Calculated properties

formula; space group; system; functional; calculated bandgap [eV]
WPtAu(100); P4/nmm; thickness t = 4.2 Å; HSE06; 0.00